According to PET-MAD-S 1.6 (machine-learned potential), Ag$_{5}$Pt in P4/mmm, tetragonal has a structural energy difference relative to the P$\bar{6}$2m form of 5.47 meV atom⁻¹.

At the PBEsol level, Cu2Si in Immm shows a structural energy difference relative to the P$\bar{6}$2m form of -9.43 meV atom⁻¹, a Voigt-Reuss-Hill Poisson ratio ν$_{VRH}$ of 0.349, a polycrystalline P-wave velocity of 5.543 km s⁻¹, a v$_{t}$ (polycrystal) of 2.667 km s⁻¹ and a θ$_{D}$ from the mean sound velocity of 391.4 K.

According to r2SCAN, Ti2Si in P63/mmc has a structural energy difference relative to the P$\bar{6}$2m form of 54.64 meV atom⁻¹.

At the HSEsol level, NbTiGe in P4/nmm, tetragonal (remark: doubtful: it includes the strain energy of another functional's geometry) shows a structural energy difference relative to the P$\bar{6}$2m form of 84.87 meV atom⁻¹.

At the rVV10 level, Ti$_{2}$Ge in I4/mcm, tetragonal (remark: doubtful: it includes the strain energy of another functional's geometry) shows a structural energy difference relative to the P$\bar{6}$2m form of 61.44 meV atom⁻¹.